{"formula": "ScBi3O6", "sg": "#14", "xc": "r2SCAN shifted to the HSE06 gap + SOC", "refractive index at 589 nm approximately along c*": 2.64, "refractive index along the b axis at 589 nm": 2.65, "index of refraction at 589 nm along a principal axis tilted 3° from a": 2.68}
{"formula": "Pd4NaP2", "sg": "#65", "xc": "r2SCAN", "atomic volume [Å³/atom]": 15.7}
{"formula": "InLaBaO4", "sg": "#14", "xc": "r2SCAN", "bulk modulus K [GPa]": 109}
{"formula": "IrBiO4", "sg": "#15", "xc": "r2SCAN", "Drude plasma energy ħΩ_p [eV]": 0.76, "rms Fermi velocity ⟨v_F²⟩^(1/2) [×10⁵ m/s]": 1.15, "ρλ [×10⁻¹⁶ Ω m²]": 111, "smallest intraband plasma frequency [eV]": 0.71, "highest plasma frequency ωp in any direction [eV]": 0.82, "figure of merit ρλ along the optimal transport axis [×10⁻¹⁶ Ω m²]": 99.1}